DFT results

DFT (PBEsol) run on Co9Cu2Ir15Ru10 in P31m, no. 157, middle pair finished: electronic density of states near the Fermi level (within about 0.4 eV) = 1.091 states/eV per atom, spin polarisation in the vicinity of the Fermi level = -1.63 %, net spin magnetic moment per cell = 13.23 μ_B, highest spin moment of any atom = 1.546 μ_B, energy of the pair relative to the two isolated defects = 0.029 eV
HSE06 hybrid DFT run on LaMgSn in P-62m, no. 189 finished: electronic density of states near the Fermi level (within about 0.4 eV) = 0.668 states/eV per atom